Within hybrid DFT (HSE06), C on O's site next to Nb on Hf's site in monoclinic HfO2 [P21/c] (charge 0, spin 1/2, on the O site with 4 Hf at a mean 2.20 Å, about C1 symmetry, nucleus: Nb with 6 O at 1.95 to 2.30 Å and 1 C at 2.00 Å, part of the defect, 2.0 Å from the atom with the most spin) (remark: transition-metal guests' couplings missed their lab check; this charge is never the stable one) is found to have an isotropic hyperfine parameter a(⁹³Nb) of -35.9 MHz and an anisotropic hyperfine constant b of ⁹³Nb (A∥ = a + 2b) of 5.79 MHz.